With r²SCAN+D3(BJ), we obtain for Ba2GeO4 (space group I4/mmm) a static dielectric constant of 28. With r2SCAN, we obtain for Be6S5O (space group #157) (under biaxial strain of +1.6% in the (0001) plane) a static dielectric constant of 8. With PBEsol+D3(BJ)-ATM, we obtain for CsRbTe (space group #129) (under biaxial strain of -1.5% in the (001) plane) a static dielectric constant of 6. Calculations on ordered LiMg0.5Zn0.5N (space group #160) ([11-20], [1-100] shear strain component = +1.5%) with r2SCAN yield a static dielectric constant of 12. Calculations on CaO2 (space group #33) with r²SCAN+D3(BJ)-ATM yield a static dielectric constant of 9. With PBEsol, we obtain for BaAl2SnO6 (space group R-3) a static dielectric constant of 10. With r2SCAN, we obtain for ordered Al2Sn0.5Si0.5S (space group #82) a static dielectric constant of 13. With PBEsol, we obtain for LuAuO2 (space group #166) a static dielectric constant of 12. With r2SCAN, we obtain for Ca3BAsO3 (space group #194) a static dielectric constant of 13. With PBEsol, we obtain for chalcopyrite-type CuPN2 (under biaxial strain of -1.6% in the (110) plane) a static dielectric constant of 11. With r2SCAN, we obtain for ordered Mg0.25Zn0.75S0.25Se0.75 (space group #156) a static dielectric constant of 9. Calculations on ordered YSc0.5In0.5N2 (space group #65) (under biaxial strain of -1.2% in the (001) plane) with PBEsol (remark: doubtful) yield a static dielectric constant of 83. With PBEsol, we obtain for chalcopyrite ZnSiAs2 (at 1.5 GPa) (remark: doubtful) a static dielectric constant of 14. With PBEsol, we obtain for ZnGeO3 (space group #2) a static dielectric constant of 7. With r²SCAN+D3(BJ)-ATM, we obtain for CaHgO2 (space group P63/mmc) a static dielectric constant of 7. Calculations on BaTiN2 (space group #122) with PBEsol yield a static dielectric constant of 22. With r2SCAN, we obtain for Sc3CuO6 (space group #2) (under biaxial strain of -1.5% in the (010) plane) (remark: doubtful) a static dielectric constant of 17. With PBEsol, we obtain for Bi4Se3O4 (space group #38) (remark: doubtful) a static dielectric constant of 95. With PBEsol, we obtain for ordered Sr2BO3Br0.5Cl0.5 (space group #156) a static dielectric constant of 10. Calculations on MgLaLuSiO6 (space group R3) with r²SCAN+D4 yield a static dielectric constant of 20. With SOGGA, we obtain for Ra2LaAsO6 (space group #225) a static dielectric constant of 21. Calculations on Mg2LiCuV2O8 (space group Amm2) with PBEsol yield a static dielectric constant of 10. Calculations on cubic perovskite CsMgCl3 (space group Pm-3m) (at 4 GPa) with BLYP yield a static dielectric constant of 8. With r2SCAN, we obtain for SrTe (space group #194) (at 1.5 GPa) a static dielectric constant of 10. With r2SCAN, we obtain for Rb4AuCl3 (space group #65) (lattice parameters set to Rb4AuBr3 values) a static dielectric constant of 7. Calculations on orthorhombic perovskite LaGaO3 ([100], [010] shear strain component = +3.6%) with PBEsol yield a static dielectric constant of 27. In experiments on unstrained LaGaO3 (orthorhombic, Pnma), the static permittivity is 25 (at 1 MHz). Calculations on NaAlPo2 (space group #140) with r2SCAN yield a static dielectric constant of 19. With r2SCAN, we obtain for SiC3N4 (space group Pm) a static dielectric constant of 8. Calculations on ordered Ba0.5Sr0.5AlGaO4 (space group #147) (under biaxial strain of +0.5% in the (0001) plane) with r2SCAN yield a static dielectric constant of 15. Calculations on YLuH4S4Cl2 (space group #6) with PBEsol yield a static dielectric constant of 8. With PBEsol, we obtain for SrBiS2Cl (space group C2/m) (on the lattice of CaBiS2Cl) a static dielectric constant of 19. With r2SCAN, we obtain for Ga4AlBN6 (space group #146) a static dielectric constant of 10.